- C₆H₇NO₆S₂ (P1̄, No. 2): r2SCAN+rVV10 occupation n_2p per C atom 2.9, occupied C 2p band centre relative to the VBM -4.09 eV, occupation n_1s per H atom 0.5, occupied H 1s band centre relative to the VBM -5.50 eV, occupation n_2p per O atom 4.8, occupied O 2p band centre relative to the VBM -3.32 eV
- SrLaMnTiO6 (P1): r2SCAN+U occupation n_5d per La atom 1.1, occupied La 5d band centre relative to the VBM -3.80 eV, occupation n_4f per La atom 0.2, occupied La 4f band centre relative to the VBM -2.84 eV, occupation n_3d per Mn atom 4.9, occupied Mn 3d band centre relative to the VBM -3.92 eV